Crystal & System & Theory & Remark & Result \\
\hline
methylated amorphous SiO2 (a model of SiOCH), with 2.8 Si-CH3 and 1.4 OH per nm² & reaction Si(OH)(OtBu)3 → C12H27O4Si* + H* (by O-H scission, opening one of the surface's Si-O bonds; Si(OH)(OtBu)3 = tris(tert-butoxy)(hydroxy)silane), 1.45 nm² cell & ωB97M-V//r2SCAN+rVV10 & not checked against measurements; one patch of a glass that a learned potential made; the slab may have a lower form & reaction energy to the adsorbed products relative to the separated reactants (annealed surface) -1.87 eV \\
hydroxylated MgO(111), with 13.1 bridging OH per nm² & reaction O-H* + InMe3 → O-InMe2* + CH4 (first ligand exchange), 0.91 nm² cell & HSE06-D3(BJ)//r2SCAN+rVV10 & r2SCAN+rVV10 missed its lab check on barriers & transition-state energy above the adsorbed reactants 0.91 eV; ΔE_TS (vs. separated reactants) -0.43 eV; backward activation energy from the adsorbed product complex 1.33 eV; overall barrier for reaction and desorption, taken as the largest uphill energy difference from any earlier to any later state 0.91 eV \\
amorphous InGaZnO4 cooled from the melt at 3 K/ps & O atom (neighbours Zn at 1.99 Å (which has 4 O), Zn at 2.00 Å (4 O), Ga at 2.06 Å (5 O), In at 2.25 Å (5 O); 2.3 Å from the defect) at an O vacancy (charge +2; the missing O was bonded to 1 In, 1 Ga and 2 Zn; nearest metals Zn at 1.8 Å, Zn at 1.8 Å, Ga at 2.7 Å, In at 3.0 Å and Zn at 3.0 Å) & LAK on r2SCAN geometries & such values missed their lab check; a learned potential made the glass; includes a lasting rearrangement of the glass; the sign means little, as η is near 1 & C_Q(¹⁷O) 2.66 MHz; asymmetry η_Q of the quadrupole coupling tensor 0.88 \\
clean GaN (11-20) & neutral Zn atom on Ga's site, 1.14 nm² cell & HSE06-D3(BJ)//r2SCAN+rVV10 & r2SCAN+rVV10 missed its lab check; may include the trapping of the dopant's carrier & segregation energy from the fifth atomic layer to the top atomic layer (negative if favourable) -1.07 eV; segregation energy from the fifth atomic layer to the second atomic layer (negative if favourable) -0.48 eV; segregation energy E_seg in the third atomic layer relative to the fifth (negative if favourable) -0.10 eV; segregation energy from the fifth atomic layer to the fourth atomic layer (negative if favourable) -0.16 eV \\
hydroxylated ZrO2(-111) in the monoclinic phase, with 4.5 bridging OH/nm² & bis(2,4-dimethylpentadienyl)ruthenium adsorbed, 1.33 nm² cell & ωB97M-V//r2SCAN+rVV10 & not checked against measurements & molecular ΔE_ads (negative for binding) -1.22 eV \\
amorphous HfO2 with 6.7 F per nm² & reaction Hf* + 4 F* + 2 Hacac(g) → Hf vacancy + HfF2(acac)2(g) + 2 HF(g) at a top Hf atom (originally bonded to 5 F and 1 O), 1.19 nm² cell & r2SCAN+rVV10 & this method missed its lab check on which materials etch; one patch of a glass that a learned potential made; the surface is metastable, as it has a lower form & overall reaction energy per atom removed 3.74 eV \\
TiN(111) ending in a complete oxygen layer at the would-be nitrogen sites, with every third O atom bonded to H & aniline adsorbed, 0.93 nm² cell & transition-state theory on rev-vdW-DF2//r2SCAN+rVV10 & not checked against measurements & Arrhenius activation energy for molecular desorption (250 °C) 0.76 eV; log10(k_des/s⁻¹) for molecular desorption at 150 °C 8.2; log10(k_des/s⁻¹) for molecular desorption at 250 °C 9.9; log10(k_des/s⁻¹) for molecular desorption at 350 °C 11.1; log10(k_des/s⁻¹) for molecular desorption at 450 °C 11.9 \\
Ru(CH2CHCHCH2)(PhEt) adsorbed on Ru(10-15) & PhEt: ethylbenzene & detailed balance with unit sticking on optB88-vdW//rev-vdW-DF2 & the same calculation in rev-vdW-DF2 missed its lab check on binding energies & log10 k_des (s⁻¹) at 200 °C -30.5; log10 k_des (s⁻¹) at 300 °C -22.2; log10 k_des (s⁻¹) at 400 °C -16.4 \\
one Sr atom on defect-free freestanding single-layer 1T-ZrS2 & where it lands & r2SCAN+rVV10 & the spin state depends on the k-mesh & Hirshfeld spin moment of Sr 0.02 μB; total magnetic moment 2 μB \\
gas-phase dissociative electron attachment e⁻ + SeH(iPr) → SeH⁻ + iPr & - & B2GP-PLYP-D3(BJ)//ωB97X-D3(BJ) & not checked against measurements & thermochemical onset at 0 K 0.46 eV \\
the gas-phase ligand exchange AlF3 + SiH2Cl2 → AlHF2 + SiHCl2F & - & PBE0-D3(BJ)//ωB97X-D3(BJ) & not checked against measurements & ΔH_rxn at 298 K 21.8 kJ mol⁻¹ \\
the reaction CHCHCHCHCH* → CHCHCHCCH* + H* on Cu(111) & - & r2SCAN+rVV10//rev-vdW-DF2 & not checked against measurements & reaction energy E_rxn, non-interacting separate adsorbates 0.43 eV \\